formula & space group & system & theory & remark & calculated band gap [eV] & observed \\
\hline
ZnSiPSb & I212121 & - & hybrid DFT (HSE06) & - & 1.1 & - \\
MgAg2SnSe4 & I-42m & - & CAM-B3LYP & - & 3.6 & - \\
B$_4$PAs$_2$Sb & R3m & (11$\bar{2}$0)-plane biaxial strain: -0.5% & MS2 & - & 0.7 & - \\
ZrS$_2$ & P6$_3$mc & +3.6% axial strain in the [0001] direction & HSE06+D3 & - & 2.0 & unstrained ZrS2 (phase not stated): band gap = 1.7 eV (bulk) \\
Mn$_2$CoAl$_3$ & P4/mmm & - & DFT-PBEsol & - & 0.0 & - \\
Ga$_3$AlN$_2$As$_2$ & Fmm2 & - & hybrid DFT (HSE06) & - & 0.0 & - \\
Li$_2$BaSnO$_4$ & I$\bar{4}$2m & - & RS-DDH & - & 5.4 & - \\
Mo$_2$CrMn$_3$ & R$\bar{3}$m & (0001)-plane biaxial strain: +0.5% & hybrid DFT (HSE06) & - & 0.0 & - \\
ZrNb & P4/nmm & - & HSE03 & - & 0.0 & - \\
HfNb$_3$ & P4/mmm & - & hybrid DFT (HSE06) & - & 0.0 & - \\
CaCdLaAg & P4mm & - & WC & - & 0.0 & - \\
TaIrAl & I4mm & - & HSE03 & - & 0.0 & - \\
Ca$_3$S$_2$Te & P$\bar{3}$m1 & (0001)-plane biaxial strain: -0.75% & DFT (LDA) & - & 1.1 & - \\
Al$_2$BP$_3$ & I$\bar{4}$m2 & under +2.25% shear between [001] and [110] & GLLB-SC & - & 1.7 & - \\
BaCdSn & P6$_3$/mmc & - & hybrid DFT (HSE06) & - & 0.0 & - \\
In$_5$AlP$_4$As$_2$ & P3m1 & (0001)-plane biaxial strain: +1.6% & GW (G0W0@HSE06) & - & 1.3 & - \\
Ba$_2$AuSb & R$\bar{3}$m & - & GW (G0W0@r²SCAN) & - & 1.1 & - \\
InGaAl3N5 & R3m & - & CAM-B3LYP & doubtful: the k-mesh, or the interpolation on it, may be too coarse & 6.4 & - \\
Zr$_2$SnGeO$_8$ & Cmmm & - & evGW0@r²SCAN & - & 3.7 & - \\
Hf$_3$PbO$_8$ & Immm & - & DFT-PBEsol & - & 1.4 & - \\
BaMgAg$_2$Au & Imm2 & - & DFT (r2SCAN) & - & 0.0 & - \\
α-Ga2O3 & R-3c & +1% biaxial strain in the (10-10) plane & HSEsol & - & 4.3 & unstrained Ga2O3 (α, corundum, R-3c): band gap = 5.1 eV \\
Ba$_4$Bi$_2$O & I4mm & - & hybrid DFT (HSE06) & - & 1.1 & - \\
Hf4AgZn & P4/mmm & - & TPSS & - & 0.0 & - \\
FeGa2S4 & P-3m1 & - & MN12-SX & - & 2.7 & - \\
Lu$_4$CS$_3$ & I4/mmm & lattice parameters set to Sc$_4$CS$_3$ values & r²SCAN+SOC & - & 0.0 & - \\
TiMoN$_2$ & Pmmn & - & DFT (LDA) & - & 0.0 & - \\
TiRuRhMg & F-43m & - & revTPSS & - & 0.0 & - \\
TaVN$_2$ & Pmma & - & HSE12+SOC & - & 0.0 & - \\
MgZnO$_2$ & R3m & P = 6 GPa & ωB97X & - & 8.5 & Mg0.5Zn0.5O (alloy): band gap = 4.5 eV (film) \\
GaAl$_4$P$_5$ & I$\bar{4}$ & +1.6% (001) biaxial strain, out-of-plane dimension fixed & hybrid DFT (HSE06) & - & 2.2 & - \\
AlAsO$_4$ & I$\bar{4}$ & (001)-plane biaxial strain: +3% & DD-r²SCANH & - & 9.4 & - \\